- LiNdGeO4 (No. 60): HSE06 hybrid DFT (remark: 4f moments left out) net magnetic moment 0.0 μB/atom
- Li3BiO4 (I4/mmm): r2SCAN meta-GGA density 6.15 g/cm³, cohesive energy 3.95 eV/atom
- Li4Mn3O7 (No. 1): r2SCAN meta-GGA largest atomic moment 3.17 μB, magnetisation 1.07 T, lead of parallel spins over the best other order 7 meV per magnetic atom
- La2NiFeO6 (No. 14): r2SCAN meta-GGA formation energy -2.6 eV/atom
- SiPNH6 (No. 2): r2SCAN+D4 formation energy -0.1 eV/atom
- K2ZrO3 (No. 12): r2SCAN meta-GGA density 3.89 g/cm³, energy above competing phases -28 meV/atom, cohesive energy 5.34 eV/atom; vs observed: K2ZrO3 (Pnma): density 3.3 g/cm³ (single crystal, X-ray density, X-ray diffraction)
- Ca2MoCl6 (No. 51): r2SCAN+U+rVV10 energy above competing phases 134 meV/atom
- RbBOF2 (No. 62): r2SCAN meta-GGA net magnetic moment 0.0 μB/atom
- Lu4Hf3O12 (No. 2): DD-RSH-CAM with spin-orbit coupling calculated band gap 7.4 eV
- LaAsSe (No. 62): DFT (PBE) volume 26 Å³/atom
- Cr3SeCl7 (No. 156), double counting: following, kelvin: 600: PBEsol+DMFT at 600 K, paramagnetic gap of the paramagnet by DMFT 1.8 eV, paramagnet's largest lasting local moment along one axis by DMFT 3.1 μB, largest instantaneous local moment along one axis by DMFT 3.29 μB
- Co4I3Br3Cl2 (No. 3): r2SCAN+U+rVV10 largest atomic moment 2.55 μB, magnetisation 0.00 T, lead of parallel spins over the best other order -27 meV per magnetic atom
- La2FeAs4 (No. 4): r2SCAN meta-GGA volume 24 Å³/atom
- CuAu-ordered Ga2SbAs (P-4m2): HSE06 hybrid DFT calculated band gap 0.7 eV; vs observed: GaAs0.5Sb0.5 (alloy, F-43m): band gap 0.81 eV
- Al3BC (No. 194): r2SCAN meta-GGA shear modulus 96 GPa, Young's modulus 235 GPa
- Sr2SiS4 (No. 4): r2SCAN meta-GGA volume 25 Å³/atom
- SrCuFeF7 (C2/c): r2SCAN meta-GGA formation energy -2.8 eV/atom
- BaWO3(TeO3) (No. 146): PBE0 volume 17 Å³/atom
- Co3Ti2O8 (No. 44): r2SCAN+rVV10 calculated band gap 1.3 eV
- Ba2(O2)F2 (I41md): r2SCAN meta-GGA formation energy -3.0 eV/atom
- LiSrNiF6 (No. 9): r2SCAN+U volume 13 Å³/atom
- Pb2MnTe2I2 (No. 166): r2SCAN+rVV10 net magnetic moment 0.0 μB/atom
- ReSiO4 (I41md): r2SCAN meta-GGA largest altermagnetic splitting 0.81 eV, mean altermagnetic splitting 0.140 eV, lead of the best altermagnetic order over the best other 32.6 meV per magnetic atom
- NaZnScF6 (R3): r2SCAN meta-GGA net magnetic moment 0.0 μB/atom